When monoclinic rubidium tungsten molybdenum oxide (Rb6W2MoO12) in C2/m, no. 12 (gap: HSE06, wavelength: 500, thickness: 500) is calculated with r2SCAN with independent particles and HSE06's gap, at 500 nm, the refractive index n at 500 nm (below the direct band gap) is 1.74 and the optical birefringence at λ = 500 nm (provided ħω is below the direct bandgap) is 0.016.